Crystal	Space group	Method	Incompressibility [GPa]
trigonal SSe₅Zn₆	P3m1	PET-OMat-S (machine-learned potential)	57